crystal, symmetry, system, functional, remark, result
β-Ga₂O₃, C2/m, "technetium on the gallium site, gallium site having 4 oxygen neighbours, mean distance 1.84 Å, excess of spin-up over spin-down worth 1 μB at charge +3 and 2 μB at charge +2, charge +2 relaxed to a metastable form", HSE06, such values missed their lab check, "Franck–Condon energy EFC in final charge state +3, from the ground-state geometry of initial charge state +2 1.06 eV; dimensionless Huang–Rhys coupling constant S for the defect relaxing in charge state +3 from its charge +2 geometry 24; effective vibrational quantum ħΩ at charge +3 along the generalized coordinate Q between charge states +3 and +2 38 meV; Franck–Condon energy EFC in final charge state +2, from the ground-state geometry of initial charge state +3 1.14 eV; dimensionless Huang–Rhys coupling constant S for the defect relaxing in charge state +2 from its charge +3 geometry 25; effective vibrational quantum ħΩ at charge +2 along the generalized coordinate Q between charge states +3 and +2 39 meV"
monoclinic hafnium(IV) oxide, -, "H–Sr defect pair (H_i–Sr_Hf), spin magnetic moments of 1 and 0 μB in charge states -2 and -3, respectively", HISS, one charge is never the lowest (negative U); the pair isn't bound at some charges; such values missed their lab check, "Franck–Condon energy EFC in final charge state -2, from the ground-state geometry of initial charge state -3 1.87 eV; Franck–Condon energy EFC in final charge state -3, from the ground-state geometry of initial charge state -2 2.33 eV"
hexagonal gallium mononitride, -, "H–vacancy defect pair (H_i–v_N), spin magnetic moments of 1 and 0 μB in charge states +1 and 0, respectively", DD-r2SCAN, one charge is never the lowest (negative U); such values missed their lab check, "Franck–Condon energy EFC in final charge state +1, from the ground-state geometry of initial charge state 0 1.09 eV; dimensionless Huang–Rhys coupling constant S for the defect relaxing in charge state +1 from its charge 0 geometry 37; effective vibrational quantum ħΩ at charge +1 along the generalized coordinate Q between charge states +1 and 0 26 meV; Franck–Condon energy EFC in final charge state 0, from the ground-state geometry of initial charge state +1 1.12 eV; dimensionless Huang–Rhys coupling constant S for the defect relaxing in charge state 0 from its charge +1 geometry 34; effective vibrational quantum ħΩ at charge 0 along the generalized coordinate Q between charge states +1 and 0 30 meV"
diamond-cubic germanium, -, "H–Sn defect pair (H_i–Sn_Ge), spin magnetic moments of 1 and 0 μB in charge states 0 and -1, respectively", DD-r2SCAN, one charge is never the lowest (negative U); such values missed their lab check, "Franck–Condon energy EFC in final charge state 0, from the ground-state geometry of initial charge state -1 0.09 eV; dimensionless Huang–Rhys coupling constant S for the defect relaxing in charge state 0 from its charge -1 geometry 7.5; effective vibrational quantum ħΩ at charge 0 along the generalized coordinate Q between charge states 0 and -1 12 meV; Franck–Condon energy EFC in final charge state -1, from the ground-state geometry of initial charge state 0 0.10 eV; dimensionless Huang–Rhys coupling constant S for the defect relaxing in charge state -1 from its charge 0 geometry 8.0; effective vibrational quantum ħΩ at charge -1 along the generalized coordinate Q between charge states 0 and -1 13 meV"
diamond cubic elemental silicon, -, "H–Sn defect pair (H_i–Sn_Si), μ_tot(q = +1) = 0 μB, μ_tot(q = 0) = 1 μB, q = 0 in a metastable atomic configuration", r²SCAN, one charge is never the lowest (negative U); such values missed their lab check, "Franck–Condon energy EFC in final charge state +1, from the ground-state geometry of initial charge state 0 0.03 eV; dimensionless Huang–Rhys coupling constant S for the defect relaxing in charge state +1 from its charge 0 geometry 2.0; effective vibrational quantum ħΩ at charge +1 along the generalized coordinate Q between charge states +1 and 0 13 meV; Franck–Condon energy EFC in final charge state 0, from the ground-state geometry of initial charge state +1 0.03 eV; dimensionless Huang–Rhys coupling constant S for the defect relaxing in charge state 0 from its charge +1 geometry 1.9; effective vibrational quantum ħΩ at charge 0 along the generalized coordinate Q between charge states +1 and 0 16 meV"
low quartz (silicon(IV) oxide), -, "silicon–oxygen divacancy (VSi–VO), μ_tot(q = +2) = 0 μB, μ_tot(q = +1) = 1 μB, q = +2 in a metastable atomic configuration", r²SCAN, a lower electronic state was found; it has rearranged away from the named sites; one charge is never the lowest (negative U); an unsure charge correction; less sure for a partly filled level; one charge would lose its carrier to a band; from an extrapolated curve; such values missed their lab check, "Franck–Condon energy EFC in final charge state +2, from the ground-state geometry of initial charge state +1 3.25 eV"
alpha-Al2O3, R-3c, "interstitial Ru, net spin 1 μB at charge +3 and 0 μB at charge +2, in a metastable form at charge +2", HISS, such values missed their lab check, "Franck–Condon energy EFC in final charge state +3, from the ground-state geometry of initial charge state +2 1.14 eV; dimensionless Huang–Rhys coupling constant S for the defect relaxing in charge state +3 from its charge +2 geometry 13; effective vibrational quantum ħΩ at charge +3 along the generalized coordinate Q between charge states +3 and +2 79 meV; Franck–Condon energy EFC in final charge state +2, from the ground-state geometry of initial charge state +3 1.16 eV; dimensionless Huang–Rhys coupling constant S for the defect relaxing in charge state +2 from its charge +3 geometry 13; effective vibrational quantum ħΩ at charge +2 along the generalized coordinate Q between charge states +3 and +2 80 meV"
indium gallium zinc oxide, "P2/m, monoclinic", "Ga self-interstitial (Ga_i), cation-ordered cell, M = 0 μB at charge +3, M = 1 μB at charge +2, metastable structure in charge state +3", HISS, the same atoms are lower as another defect; one charge is never the lowest (negative U); such values missed their lab check, "Franck–Condon energy EFC in final charge state +3, from the ground-state geometry of initial charge state +2 1.30 eV; dimensionless Huang–Rhys coupling constant S for the defect relaxing in charge state +3 from its charge +2 geometry 34; effective vibrational quantum ħΩ at charge +3 along the generalized coordinate Q between charge states +3 and +2 35 meV; effective vibrational quantum ħΩ at charge +2 along the generalized coordinate Q between charge states +3 and +2 35 meV; emission FWHM at 0 K for hole capture in charge state +2 0.55 eV"
zinc blende Si0.5Ge0.5, -, "interstitial Co atom (Co_i), alloy with ordered site occupancy, spin-only moment 2 μ_B at charge state +1, 3 μ_B at charge state 0", HISS, such values missed their lab check, "Franck–Condon energy EFC in final charge state +1, from the ground-state geometry of initial charge state 0 0.01 eV; dimensionless Huang–Rhys coupling constant S for the defect relaxing in charge state +1 from its charge 0 geometry 0.34; effective vibrational quantum ħΩ at charge +1 along the generalized coordinate Q between charge states +1 and 0 33 meV; Franck–Condon energy EFC in final charge state 0, from the ground-state geometry of initial charge state +1 0.01 eV; dimensionless Huang–Rhys coupling constant S for the defect relaxing in charge state 0 from its charge +1 geometry 0.33; effective vibrational quantum ħΩ at charge 0 along the generalized coordinate Q between charge states +1 and 0 32 meV"
β-trisilicon tetranitride, -, "Nb replacing Si (NbSi), μ_tot(q = -3) = 0 μB, μ_tot(q = -4) = 1 μB, q = -3 in a metastable atomic configuration", HSE06, one charge is never the lowest (negative U); an unsure charge correction; such values missed their lab check, "Franck–Condon energy EFC in final charge state -3, from the ground-state geometry of initial charge state -4 0.76 eV; dimensionless Huang–Rhys coupling constant S for the defect relaxing in charge state -3 from its charge -4 geometry 14; effective vibrational quantum ħΩ at charge -3 along the generalized coordinate Q between charge states -3 and -4 43 meV; Franck–Condon energy EFC in final charge state -4, from the ground-state geometry of initial charge state -3 0.75 eV; dimensionless Huang–Rhys coupling constant S for the defect relaxing in charge state -4 from its charge -3 geometry 14; effective vibrational quantum ħΩ at charge -4 along the generalized coordinate Q between charge states -3 and -4 42 meV"
ordered Hf0.5Zr0.5O2, "Pc, monoclinic", "Ga replacing Hf (GaHf), spin magnetic moments of 0 and 1 μB in charge states -1 and -2, respectively", HSE06, one charge is never the lowest (negative U); from an extrapolated curve; such values missed their lab check, "Franck–Condon energy EFC in final charge state -2, from the ground-state geometry of initial charge state -1 1.13 eV; dimensionless Huang–Rhys coupling constant S for the defect relaxing in charge state -2 from its charge -1 geometry 33"
4H-carborundum, -, "Rh replacing Si (RhSi), Si(h) site, total magnetization 1 μ_B (q = 0) and 2 μ_B (q = -1)", r²SCAN, such values missed their lab check, "Franck–Condon energy EFC in final charge state 0, from the ground-state geometry of initial charge state -1 0.28 eV; dimensionless Huang–Rhys coupling constant S for the defect relaxing in charge state 0 from its charge -1 geometry 4.1; effective vibrational quantum ħΩ at charge 0 along the generalized coordinate Q between charge states 0 and -1 58 meV; Franck–Condon energy EFC in final charge state -1, from the ground-state geometry of initial charge state 0 0.29 eV; dimensionless Huang–Rhys coupling constant S for the defect relaxing in charge state -1 from its charge 0 geometry 4.0; effective vibrational quantum ħΩ at charge -1 along the generalized coordinate Q between charge states 0 and -1 60 meV"
zincblende gallium(III) phosphide, "F-43m, no. 216", "Tc-for-Ga substitution, net spin moment: 1 μB for charge +1, 0 μB for charge 0", DD-r2SCAN, such values missed their lab check, "Franck–Condon energy EFC in final charge state +1, from the ground-state geometry of initial charge state 0 0.09 eV; dimensionless Huang–Rhys coupling constant S for the defect relaxing in charge state +1 from its charge 0 geometry 3.3; effective vibrational quantum ħΩ at charge +1 along the generalized coordinate Q between charge states +1 and 0 24 meV; Franck–Condon energy EFC in final charge state 0, from the ground-state geometry of initial charge state +1 0.09 eV; dimensionless Huang–Rhys coupling constant S for the defect relaxing in charge state 0 from its charge +1 geometry 3.3; effective vibrational quantum ħΩ at charge 0 along the generalized coordinate Q between charge states +1 and 0 25 meV"
baddeleyite (zirconium(IV) oxide), -, "Rh replacing Zr (RhZr), spin magnetic moments of 1 and 0 μB in charge states -2 and -3, respectively", r²SCAN, one charge is never the lowest (negative U); such values missed their lab check, "Franck–Condon energy EFC in final charge state -2, from the ground-state geometry of initial charge state -3 0.83 eV; dimensionless Huang–Rhys coupling constant S for the defect relaxing in charge state -2 from its charge -3 geometry 22; effective vibrational quantum ħΩ at charge -2 along the generalized coordinate Q between charge states -2 and -3 29 meV; Franck–Condon energy EFC in final charge state -3, from the ground-state geometry of initial charge state -2 0.79 eV; dimensionless Huang–Rhys coupling constant S for the defect relaxing in charge state -3 from its charge -2 geometry 21; effective vibrational quantum ħΩ at charge -3 along the generalized coordinate Q between charge states -2 and -3 30 meV"
wurtzite aluminium nitride, "P6_3mc, hexagonal", "interstitial C atom (C_i), μ_tot(q = 0) = 2 μB, μ_tot(q = -1) = 1 μB, q = 0 in a metastable atomic configuration", DD-r2SCAN, the spin is unsure; such values missed their lab check, "Franck–Condon energy EFC in final charge state 0, from the ground-state geometry of initial charge state -1 1.12 eV; dimensionless Huang–Rhys coupling constant S for the defect relaxing in charge state 0 from its charge -1 geometry 22; effective vibrational quantum ħΩ at charge 0 along the generalized coordinate Q between charge states 0 and -1 45 meV; Franck–Condon energy EFC in final charge state -1, from the ground-state geometry of initial charge state 0 1.25 eV; dimensionless Huang–Rhys coupling constant S for the defect relaxing in charge state -1 from its charge 0 geometry 20; effective vibrational quantum ħΩ at charge -1 along the generalized coordinate Q between charge states 0 and -1 59 meV"
diamond (carbon), -, "substitutional Cu (CuC), spin magnetic moments of 3 and 2 μB in charge states 0 and -1, respectively", HISS, such values missed their lab check, "Franck–Condon energy EFC in final charge state 0, from the ground-state geometry of initial charge state -1 0.20 eV; dimensionless Huang–Rhys coupling constant S for the defect relaxing in charge state 0 from its charge -1 geometry 4.1; effective vibrational quantum ħΩ at charge 0 along the generalized coordinate Q between charge states 0 and -1 48 meV; Franck–Condon energy EFC in final charge state -1, from the ground-state geometry of initial charge state 0 0.17 eV; dimensionless Huang–Rhys coupling constant S for the defect relaxing in charge state -1 from its charge 0 geometry 3.7; effective vibrational quantum ħΩ at charge -1 along the generalized coordinate Q between charge states 0 and -1 46 meV"
zinc blende gallium monoarsenide, -, "Mn replacing Ga (MnGa), spin magnetic moments of 4 and 5 μB in charge states 0 and -1, respectively", HSE06, depends on the cell's size; such values missed their lab check, "Franck–Condon energy EFC in final charge state 0, from the ground-state geometry of initial charge state -1 0.04 eV; dimensionless Huang–Rhys coupling constant S for the defect relaxing in charge state 0 from its charge -1 geometry 2.2; effective vibrational quantum ħΩ at charge 0 along the generalized coordinate Q between charge states 0 and -1 14 meV; Franck–Condon energy EFC in final charge state -1, from the ground-state geometry of initial charge state 0 0.05 eV; dimensionless Huang–Rhys coupling constant S for the defect relaxing in charge state -1 from its charge 0 geometry 2.5; effective vibrational quantum ħΩ at charge -1 along the generalized coordinate Q between charge states 0 and -1 16 meV"